Hf$_6$In$_2$N [P$\bar{3}$m1] | DFT-PBEsol | DOS within ~0.4 eV of E$_F$: 0.860 states/eV per atom
Rb2PdP2 [Cmcm], neutral P interstitial, 30-atom cell, from the pure elements | MACE-MPA-0 (machine-learned potential) | defect formation energy: 0.19 eV
PtAg$_2$Cu$_3$ (11$\bar{2}$0) surface [R3m], 6.8 Å thin film | DFT (r2SCAN) | ⟨d$_{NN}$⟩: 2.528 Å | distance between the top and bottom atomic planes of the slab: 5.744 Å | smallest interatomic separation: 2.387 Å
W2Ru6SiGe3 [I4mm] | DFT-PBEsol | DOS within ~0.4 eV of E$_F$: 0.485 states/eV per atom | excess enthalpy over a mechanical mixture of P4/mmm WRu$_3$Si$_2$ and P4/mmm WRu$_3$Ge$_2$: 7.973 meV per atom
Cd$_8$S$_7$Se [Pmm2], neutral Cd-site vacancy (site 5 of 6), 32-atom supercell, referenced to the pure elements | PET-OMat-S (machine-learned potential) | defect formation energy: 3.49 eV
NbCu$_2$ (10$\bar{1}$0) surface [P6$_3$/mmc], 4.2 Å thin film | PET-MAD-S 1.6 (machine-learned potential) | surface formation energy: 2.06 J m⁻²
HgAlBSnO$_6$ [R3] | SCAN+rVV10 | V/N: 11.7 Å³/atom
tetragonal strontium hafnium oxide | hybrid DFT (HSE06) | calculated width of the largest electronic gap close to E$_F$: 5.705 eV | calculated energy gap between occupied and unoccupied states: 5.705 eV; vs experiment: SrHfO3 (cubic perovskite, Pm-3m): band gap = 6.1 eV
Li2CaI4 [C2/m], (110) surface, 13.0 Å film | DFT (r2SCAN) | EA: 2.43 eV
Ta$_4$IrRhNi$_{16}$ [P$\bar{1}$] | DFT (r2SCAN) | excess enthalpy over a mechanical mixture of C2/m Ta$_2$RhNi$_8$ and C2/m Ta$_2$IrNi$_8$: -0.265 meV per atom
Mg$_2$MnAu$_9$ [P4/mmm], neutral N interstitial, 24-atom supercell, referenced to the pure elements | PET-OMat-S (machine-learned potential) | defect formation energy: 2.44 eV
SrRuP (100) surface [P4/nmm], 6.0 Å thin film | DFT (r2SCAN) | ⟨d$_{NN}$⟩: 2.582 Å | distance between the top and bottom atomic planes of the slab: 4.208 Å | smallest interatomic separation: 2.283 Å
Pt$_2$Ni$_3$Al$_5$ (110) surface [P4/mmm], 6.3 Å thin film | DFT (r2SCAN) | ⟨d$_{NN}$⟩: 2.483 Å | distance between the top and bottom atomic planes of the slab: 4.363 Å | smallest interatomic separation: 2.384 Å
MgYAu$_2$ [Fm$\bar{3}$m], In dopant on an Au site, 1 in every 16 substituted | HSE12s | DOS within ~0.4 eV of E$_F$: 0.459 states/eV per atom
Ag$_2$Cr$_2$TiSe$_6$ (10$\bar{1}$0) surface [P$\bar{3}$1m], 16.3 Å thin film | PET-OMat-S (machine-learned potential) | surface formation energy: 0.43 J m⁻²
IrGe [Pnma] | DFT (r2SCAN) | DOS within ~0.4 eV of E$_F$: 0.486 states/eV per atom